DFT results

gamma-CuTi-type TiAg, Au replacing Ti, site fraction 1/16 by DFT-LDA (remark: doubtful: it includes the strain energy of another functional's geometry) => substitutional energy 0.18 eV
MgCd₅Y₃Ag₃ (space group Imm2, orthorhombic) by HSE06 hybrid DFT => N(E) within ~0.4 eV of E_F 0.359 states/eV per atom, ΔE_mix vs. F-43m Mg₂YAg and F-43m Cd₂YAg 4.730 meV atom⁻¹
Ti5Sn3 (space group P63/mcm), As substituting for Sn, 8.33% As by r2SCAN meta-GGA => N(E) within ~0.4 eV of E_F 0.820 states/eV per atom
AgIn₅, (010)-oriented slab, approximately 13 Å thick, with Cd on the outermost In sites by r2SCAN meta-GGA (remark: doubtful) => N(E) within ~0.2 eV of E_F 0.403 states/eV per atom
GaAlSe3, neutral Se vacancy (next to 2 Al and 1 Ga) in a sheet, 60-atom cell by DFT-LDA => calculated largest eigenvalue gap in the neighborhood of the Fermi level 1.482 eV, calculated energy of the lowest unoccupied state relative to the highest occupied state 1.482 eV
ordered Zr₀.₅Ti₀.₅Se₂ (space group C2/m, monoclinic), two-dimensional crystal, layer number N = 1 by rev-vdW-DF2 => N(E) within ~0.2 eV of E_F 0.202 states/eV per atom
ZnVF5 (space group C2/c), O substituting for F (site 1 of 3), 10% O by HSE06 hybrid DFT => calculated largest eigenvalue gap in the neighborhood of the Fermi level 3.193 eV, calculated energy of the lowest unoccupied state relative to the highest occupied state 3.193 eV, total spin moment m_s of the cell 3 μ_B, largest atomic spin magnetic moment 1.611 μ_B
ZrTiTa2Sn2Te12 (space group P1) by HISS (remark: doubtful: it includes the strain energy of another functional's geometry) => ΔE_mix vs. Cm ZrTaSnTe₆ and Cm TiTaSnTe₆ 1.833 meV atom⁻¹
Zr₃PdAu₂Zn₃ (space group P-62m, hexagonal), (10-10) facet, film 12.9 angstroms in thickness by r2SCAN meta-GGA (remark: doubtful: it includes the strain energy of another functional's geometry) => specific surface energy 1.88 J/m2
CaPtAl, (10-10)-oriented slab, thickness ≈ 12 Å, indices referred to the ordered cell, Zr substituted for the outermost Ca by DFT-LDA => N(E) within ~0.2 eV of E_F 0.610 states/eV per atom
Ag₃Cu₇ (space group Pmmm, orthorhombic), (110) facet, film 4.0 angstroms in thickness by PET-OMAD-S (machine-learned potential) (remark: doubtful: the cells may differ in a second way, such as a distortion that only some of them made, so their differences needn't come from the stated change) => specific surface energy 1.50 J/m2
NaCuC₂ (space group P4/mmm, tetragonal), (110) facet, film 10.5 angstroms in thickness by r2SCAN+rVV10 => calculated minimum direct energy gap 1.513 eV
Pd6InSn7 (space group Cm) by DFT (PBEsol) => N(E) within ~0.4 eV of E_F 0.365 states/eV per atom, ΔE_mix vs. C2/m Pd₃In₄ and C2/m Pd₃Sn₄ -9.848 meV atom⁻¹
HfCrFeAl (space group F-43m, cubic), neutral interstitial B, 32-atom cell, μ_i = μ_i(pure element) by DFT (PBEsol) => defect formation enthalpy ΔH_f 2.08 eV
TiMnRuAl (space group F-43m, cubic), (110) facet, film 4.2 angstroms in thickness by PBEsol+SOC (remark: doubtful) => N(E) within ~0.2 eV of E_F 0.700 states/eV per atom, largest atomic spin magnetic moment 2.893 μ_B, maximum absolute local orbital moment 0.023 μ_B
YbNiC₂ (space group Amm2, orthorhombic), (010) facet, film 4.5 angstroms in thickness by DFT (PBEsol) (remark: doubtful) => calculated energy band gap 0.00 eV